Computed values

crystal; symmetry; theory; result
cubic AsAuMg; F-43m; r²SCAN; "interband imaginary permittivity ε″ at 0.5 eV 16; interband imaginary permittivity ε″ at 0.75 eV 12; interband imaginary permittivity ε″ at 1 eV 11; interband imaginary permittivity ε″ at 1.25 eV 11; interband imaginary permittivity ε″ at 1.5 eV 11; interband imaginary permittivity ε″ at 2 eV 8.8"
tetragonal CaIn3Pt; I4mm; r²SCAN; "interband imaginary permittivity ε″ at 0.5 eV 26; interband imaginary permittivity ε″ at 0.75 eV 18; interband imaginary permittivity ε″ at 1 eV 19; interband imaginary permittivity ε″ at 1.25 eV 18; interband imaginary permittivity ε″ at 1.5 eV 15; interband imaginary permittivity ε″ at 2 eV 16"
orthorhombic IrNb3Ru2; Cmmm; r²SCAN; "interband imaginary permittivity ε″ at 3 eV 29; interband imaginary permittivity ε″ at 5 eV 16"
monoclinic P5SSc6; C2/m; r²SCAN; "interband imaginary permittivity ε″ at 0.5 eV 0.70; interband imaginary permittivity ε″ at 0.75 eV 0.23; interband imaginary permittivity ε″ at 1 eV 1.6; interband imaginary permittivity ε″ at 1.25 eV 4.9; interband imaginary permittivity ε″ at 1.5 eV 9.0; interband imaginary permittivity ε″ at 2 eV 10"